First-principles data

| crystal | case | functional | remark | log10 of the rate of crossing the barrier in s⁻¹ (from the gas at 1 Torr, per free site, 400 °C) | log10 of the rate of crossing the barrier in s⁻¹ (from the gas at 1 Torr, per free site, 600 °C) | log10 of the rate of crossing the barrier in s⁻¹ (from the gas at 1 Torr, per free site, 800 °C) | log10 of the rate of crossing the barrier in s⁻¹ (from the gas at 1 Torr, per free site, 1000 °C) |
|---|---|---|---|---|---|---|---|
| Si(111):Cl | reaction SiH4(g) + Cl* → H* + SiH3Cl(g) (exchange with a surface group; the two bonds swap partners) at a surface Si atom, in-plane supercell area 1.15 nm² | transition-state theory on HSE06-D3(BJ)//r2SCAN+rVV10 | not checked against measurements | -12.1 | -8.8 | -6.6 | -5.1 |